Computed values

Crystal, Symmetry, Case, Functional, Remark, "b-axis lattice thermal conductivity at 300 K (machine-learned interatomic potential, phonon BTE) [W/(m·K)]", κL along c at 300 K (MLIP-BTE) [W/(m·K)]
titanium nickel carbide Ti3NiC, "Cmcm, No. 63", temperature: 300, "Boltzmann equation in PET-MAD, on a structure that the potential relaxed and DFT didn't", "without scattering by electrons; metallic, and in good metals electrons carry most of the heat; the lattice part leaves out scattering by electrons, so may be too high", 8.52, 13.16